With DFT (r2SCAN), we obtain for the Mg-Cd-Ga compound MgCd3Ga5 (Fmm2) (+1.2% shear strain between [100] and [001]) a density of states N(E) averaged over approximately EF ± 0.2 eV of 0.346 states/eV per atom, a strain energy per atom of 0.061 meV atom⁻¹ and a shearing stress (τ) of 0.122 GPa.
With DFT-PBEsol, we obtain for the barium uranium manganese sulfide Ba2UMnS6 (Fm-3m) (+1.5% uniaxial strain along [110]) a maximum atom-resolved spin moment of 3.648 μB, a strain energy per atom of 1.184 meV atom⁻¹ and an axial stress under uniaxial loading (tensile positive) of 1.064 GPa.